{"formula": "cubic Ir4N", "sg": "Pm-3m", "xc": "GGA-PBEsol", "remark": "without LO-TO splitting", "highest-frequency Γ mode without LO–TO splitting [1/cm]": 252}